Calculated properties

According to r2SCAN meta-GGA, MgSiAsP (P-4, No. 81) (2/2 superlattice) has a theoretical energy gap of 1.56 eV.

At the r2SCAN meta-GGA level, CoNiSi₂ (P2₁, No. 4) shows a theoretical energy gap of 0.00 eV.

At the DFT (PBEsol) level, Ir₂SnGe (P-3m1, No. 164) (2/2 superlattice) shows a theoretical energy gap of 0.00 eV.

According to HSE06 hybrid DFT, Ca2Pt2Zn (Immm) has a theoretical energy gap of 0.00 eV.

At the HSE06 hybrid DFT level, Ag2In (Cmcm) shows a theoretical energy gap of 0.00 eV.

At the r2SCAN meta-GGA level, Ti₂Nb₂MoCo₃ (P4mm, No. 99) (2/2 superlattice) shows a theoretical energy gap of 0.00 eV.

According to GW (G₀W₀@r2SCAN), a 2D sheet of Ca₂In₂S₅ (two stacked monolayers, same orientation, sulfur above deeper-lying sulfur) has a theoretical energy gap of 2.33 eV.

According to HSEsol, Hf2I5Br (Amm2) has a theoretical energy gap of 0.00 eV.

At the r2SCAN meta-GGA level, MnRhZn₂ (P4/mmm, No. 123) shows a theoretical energy gap of 0.00 eV.

According to HSE06 hybrid DFT, Sc₂AlGaN₄ (Pm, No. 6) (1/1 superlattice) has a theoretical energy gap of 3.93 eV.

According to rVV10, W4RuRhAg2 (Pmma) (2 + 2 superlattice) has a theoretical energy gap of 0.00 eV.

According to HSE06 hybrid DFT, YHf₂C₃ (P-3m1, No. 164) has a theoretical energy gap of 0.00 eV.

At the DFT-LDA level, BaLiAs (Cmcm, No. 63) shows a theoretical energy gap of 0.46 eV.

According to HSE06 hybrid DFT, AlInGa₂As₄ (Pm, No. 6) (1/1 superlattice) has a theoretical energy gap of 1.05 eV.

At the HISS+SOC level, Sr₄AgAuO₄F₂ (C2/m, No. 12) shows a theoretical energy gap of 4.34 eV.

At the r2SCAN meta-GGA level, β-MoGe2 (I4/mmm) shows a theoretical energy gap of 0.00 eV. Experimentally, MoGe2 (phase not stated) has a band gap of 0 eV (metallic, no gap).

At the HSE06 hybrid DFT level, TiAlB4 (P6/mmm) (2 + 2 superlattice) shows a theoretical energy gap of 0.00 eV.

At the DFT (PBEsol) level, PdPt₂NiSiGe (P3m1, No. 156) (1/1 superlattice) shows a theoretical energy gap of 0.00 eV.

According to HSE06 hybrid DFT, a 2D sheet of cobalt monoselenide (parallel-stacked bilayer with Se in the hollow position) has a theoretical energy gap of 0.00 eV.

According to M06-SX, GeSSe (C2/m, No. 12) has a theoretical energy gap of 2.65 eV.

According to SOGGA, La₂Pd₂Cu (Cmmm, No. 65) has a theoretical energy gap of 0.00 eV.

According to r2SCAN meta-GGA, TaNbPd₂ (Pmma, No. 51) (1/1 superlattice) has a theoretical energy gap of 0.00 eV.

At the MS-B86bl level, Ti₆TeS (C2/m, No. 12) (2/2 superlattice) shows a theoretical energy gap of 0.00 eV.

According to r2SCAN+rVV10, Ca₄AgAuN₂ (Amm2, No. 38) (1/1 superlattice) (remark: doubtful: the gap is so narrow that the bands may be crossed or inverted) has a theoretical energy gap of 0.11 eV.

At the DFT (PBEsol) level, LaAlTeSe (P1, No. 1) (2/2 superlattice) shows a theoretical energy gap of 0.18 eV.

At the HSE06 hybrid DFT level, rhombohedral potassium metaniobate shows a theoretical energy gap of 3.89 eV.

According to DFT (PBEsol), CoCuAuNi₂ (P4mm, No. 99) (1/1 superlattice) has a theoretical energy gap of 0.00 eV.

According to DFT-LDA, 2H-copper(I) aluminate (P6₃/mmc, No. 194) has a theoretical energy gap of 1.99 eV.

At the vdW-DF-cx level, Zr₄S₅Se₂Te (P3m1, No. 156) shows a theoretical energy gap of 0.00 eV.

According to SOGGA11, Zr₂Sc₂Co₃Ga (P4mm, No. 99) (2/2 superlattice) has a theoretical energy gap of 0.00 eV.

According to DFT (PBEsol), RbScSeS (Pc, No. 7) (2/2 superlattice) has a theoretical energy gap of 1.50 eV.

According to OFR2, V₆GaIr (Pm-3, No. 200) (1/1 superlattice) has a theoretical energy gap of 0.00 eV.